First-principles data

* SiO2/Si0.75Ge0.25(001) interface with the Si0.75Ge0.25 strained to Si, Si dangling bond (backed by two Si and one Ge, a model of the Pb1 centre) near the interface, 1.0 Å into the Si0.75Ge0.25 from interface 1, total charge 0, reaction: Si-Cl + H2O → Si-OH + HCl: r2SCAN (remark: one path at one site in one model; an end point may not be fully relaxed; not checked against measurements) energy of the initial state relative to the neutral passivated site alone and H2O in the gas -0.33 eV, energy of the transition state relative to the neutral passivated site alone and H2O in the gas 0.84 eV, energy of the final state relative to the neutral passivated site alone and H2O in the gas 0.17 eV
* dangling bond of Si3≡Si• type near the Si(001)/HfO2 interface, 0.7 Å into the Si from interface 2, the lower (001) face of Si against HfO2, total charge 0, reaction: Si-F + H2O → Si-OH + HF: HSE06 (remark: one path at one site in one model; an end point may not be fully relaxed; the path dips below its start; not checked against measurements) energy of the initial state relative to the neutral passivated site alone and H2O in the gas -0.49 eV
* SiO2 on Si(001), Si dangling bond (backed by three Si, a centre of the Pb family) near the interface, 0.9 Å into the Si from interface 1, total charge 0, reaction: Si-Cl + H2O → Si-OH + HCl: r2SCAN (remark: one path at one site in one model; not checked against measurements) energy of the initial state relative to the neutral passivated site alone and H2O in the gas -0.17 eV, energy of the transition state relative to the neutral passivated site alone and H2O in the gas 1.37 eV
* dangling bond on an As atom bonded to two Ga and one As, near the interface of Al2O3 deposited on the As-terminated GaAs(001) surface, 1.6 Å into the GaAs from interface 2, the lower As-terminated (001) face of GaAs against Al2O3, total charge 0, reaction: As-H + H2O → As-OH + H2: r²SCAN+rVV10 (remark: one path at one site in one model; an end point may not be fully relaxed; the path dips below its start; not checked against measurements) energy of the initial state relative to the neutral passivated site alone and H2O in the gas -0.81 eV
* a Ge dangling bond (backed by two Ge and one O) near the interface of Al2O3 on Ge(001), 0.3 Å into the Ge from interface 2, the lower (001) face of Ge against Al2O3, total charge 0, reaction: Ge-H + H2O → Ge-OH + H2: HISS (remark: one path at one site in one model; not checked against measurements) energy of the initial state relative to the neutral passivated site alone and H2O in the gas 0.39 eV, energy of the transition state relative to the neutral passivated site alone and H2O in the gas 2.33 eV, energy of the final state relative to the neutral passivated site alone and H2O in the gas 1.38 eV